Simulation summary

Formula; System; Functional; Remark; ⁶⁷Zn isotropic hyperfine parameter A_iso [MHz]; Principal ⁶⁷Zn hyperfine coupling constant of smallest magnitude [MHz]; ⁶⁷Zn HFC tensor principal value of intermediate magnitude [MHz]; ⁶⁷Zn hyperfine coupling Azz (largest-magnitude principal value) [MHz]
amorphous ternary oxide containing gallium and zinc in a mole ratio of 1 to 5; "Zn atom (neighbours O at 1.94, 1.94, 1.94 and 2.11 Å; nearest metal Zn at 2.86 Å; 7.27 Å from the defect) at an O vacancy holding one H (charge 0; as H on metal; the missing O was bonded to 1 Ga and 2 Zn; nearest metals Zn at 1.8 Å, Zn at 2.1 Å, Zn at 2.7 Å, Ga at 2.7 Å and Zn at 2.8 Å)"; r²SCAN; "not checked against measurements; a learned potential made the glass; the isotropic part lacks core polarization; this form is never the stable one in HSE06"; 9.6; 8.6; 8.9; 11.3